First-principles data

r2SCAN+D3(BJ) run on HfS2Se2Ti (space group Pm), two-dimensional crystal, 2-layer finished: electron affinity (EA) = 5.62 eV
TM run on Cl2Cs2I2Sn(100) slab (space group I4/mmm), t_film = 13.8 Å finished: electron affinity (EA) = 2.76 eV
hybrid DFT (HSE06) run on AlAs2Ga2P(010) slab (space group Imm2), t_film = 11.9 Å finished: electron affinity (EA) = 4.01 eV
DFT-PBEsol run on Mg2CdS2Se (space group Cmc21), (010) surface, 3.6 Å film finished: electron affinity (EA) = 3.22 eV
hybrid DFT (HSE06) run on CdHg4S6Zn(010) slab (space group Cm), t_film = 12.2 Å finished: electron affinity (EA) = 4.68 eV
DFT-PBEsol run on S3Y2(010) slab (space group Pnma), t_film = 3.8 Å finished: electron affinity (EA) = 3.78 eV
DFT (r2SCAN) run on AlO6ScY2(010) slab (space group P2_1/c), t_film = 11.1 Å finished: electron affinity (EA) = 2.21 eV
DFT-PBEsol run on F3Li2Rb(100) slab (space group I4/mmm), t_film = 5.8 Å finished: electron affinity (EA) = 1.09 eV
mBEEF run on Ba4Br5Sb(010) slab (space group C2/m), t_film = 9.8 Å finished: electron affinity (EA) = 2.50 eV
r2SCAN+rVV10 run on Hg3STe2(010) slab (space group Imm2), t_film = 20.1 Å finished: electron affinity (EA) = 4.98 eV
DFT (r2SCAN) run on LaO2 (space group C2/m), (010) surface, 4.1 Å film finished: electron affinity (EA) = 0.85 eV
DFT (r2SCAN) run on Ag2Cl3Na(100) slab (space group I4/mmm), t_film = 7.8 Å finished: electron affinity (EA) = 3.42 eV
HSE12 run on PdCuBr6 (space group C2/m), sheet, 2 layers finished: electron affinity (EA) = 5.67 eV
HISS+SOC run on AlBiO4 (space group Cmmm), (100) surface, 6.5 Å film finished: electron affinity (EA) = 7.83 eV
r2SCAN+D3(BJ) run on AcFBrI (space group R3m), sheet, 1 layer (remark: doubtful) finished: electron affinity (EA) = 2.81 eV
HSEsol run on INbO2, two-dimensional crystal finished: electron affinity (EA) = 4.41 eV
PBEsol+U+SOC run on Li3O4U(100) slab (space group I4/mmm), t_film = 6.7 Å (remark: doubtful) finished: electron affinity (EA) = 1.87 eV
DFT (r2SCAN) run on Rb3AuSn4 (space group Pmmn), (100) surface, 14.1 Å film finished: electron affinity (EA) = 2.52 eV
DFT (r2SCAN) run on BaFeLaO4(100) slab (space group I4mm), t_film = 7.5 Å finished: electron affinity (EA) = 2.83 eV
SOGGA run on IS2SbSr(110) slab (space group P2_1/m), t_film = 12.6 Å finished: electron affinity (EA) = 3.96 eV
DFT-PBEsol run on BeZn3Se4 (space group R3m), (11-20) surface, 7.8 Å film finished: electron affinity (EA) = 3.56 eV
DFT (r2SCAN) run on AlO3V(100) slab (space group P2_1/m), t_film = 9.8 Å (remark: not the ground state) finished: electron affinity (EA) = 4.10 eV
hybrid DFT (HSE06) run on monoclinic wolframite-type CuWO4 (space group P2/c), (010) surface, 5.5 Å film (remark: not the ground state) finished: electron affinity (EA) = 5.49 eV
HISS run on YNbAsO (space group P4/nmm), (100) surface, 7.9 Å film (remark: doubtful) finished: electron affinity (EA) = 3.79 eV